Calculated properties

cubic MgIrPdSn(100) surface (space group F-43m) (terminated by a half layer of MgSn, with IrPd beneath) was studied in r²SCAN, where its specific surface energy equals 1.51 J/m².
Within HSE, monoclinic AgZnInTe3(010) surface (space group Cm) (AgZnInTe3-terminated, with AgZnInTe3 beneath, from the bulk band edges) is found to have an electron affinity of 4.19 eV.
rhombohedral YCo12B6(10-11) surface (space group R-3m) (terminated by a half layer of Y, with 2 Co beneath) was studied in r²SCAN, where its workfunction equals 4.01 eV.
Within r²SCAN, Ba3NiIr2O9 (space group P63/mmc) is found to have a magnetization M of 0.40 μ_B/atom.
Within r²SCAN with HSE06 band edges, carbon substituting for oxygen (C_O) in triclinic Al11O15N (space group P1) (Wyck. 1a, frac. coords. 0.78 0.74 0.99) is found to have a (+/0) CTL above the VBM of 2.33 eV, a (+/0) CTL below the CBM of 3.63 eV, a (0/−) CTL above the VBM of 2.56 eV, a (0/−) CTL below the CBM of 3.40 eV, a (−/2−) CTL above the VBM of 3.82 eV and a (−/2−) CTL below the CBM of 2.14 eV.
A vacant calcium site (Va_Ca) in CaSiO3-walstromite (site multiplicity 2, Wyckoff letter i, coordinates 0.41, 0.77, 0.35) was studied in HSE, where its (−/2−) CTL above the VBM equals 1.49 eV and its (−/2−) CTL below the CBM equals 5.11 eV.
Within r²SCAN with HSE06 band edges, nitrogen substituting for oxygen (N_O) in orthorhombic Sr2GeO4 (space group Fddd) is found to have a number of singly occupied orbitals in the +1 charge state of 2, a number of singly occupied orbitals in the 0 charge state of 1 and a number of singly occupied orbitals in the -1 charge state of 0.00.
Within r²SCAN with HSE06 band edges, a vacant phosphorus site (Va_P) in rhombohedral Cu4SnP10 (space group R3m) (Wyckoff position 9b at (0.17, 0.83, 0.33), most favourable chemical potential limit for the defect) is found to have an energy of formation for net charge +1 with the electron chemical potential at the VBM of 1.12 eV, an energy of formation for net charge 0 with the electron chemical potential at the VBM of 1.98 eV, an energy of formation for net charge -1 with the electron chemical potential at the VBM of 2.97 eV, an energy of formation for net charge -2 with the electron chemical potential at the VBM of 4.15 eV and an energy of formation for net charge -3 with the electron chemical potential at the VBM of 5.84 eV.
Within r²SCAN+rVV10, the (101) surface of MgHgCd2S4 (space group I-42m) (ending in half a plane of Hg over S) is found to have a position of filled surface states above the valence band edge of 0.95 eV and a mean of the two principal surface stresses (tension positive) of 0.1 N/m.
Co3NiSi8 (space group Pm-3m) was studied in r²SCAN, where its minimum Co–Si interatomic distance equals 2.30 Å and its minimum Ni–Si interatomic distance equals 2.32 Å.
Within r²SCAN, hexagonal K4P2O7(10-10) surface (space group P6_3/mmc) (terminated by 2 K (out of K2P2O), with 2 O, P2O (out of K2P2O) and 4 O beneath, from the bulk band edges) is found to have an electron affinity of 0.61 eV.
The (001) surface of MgMo2O7 (space group P21/c) (ending in O over half a plane of O and Mo, from the bulk band edges) was studied in r²SCAN, where its VBM depth below vacuum equals 9.24 eV.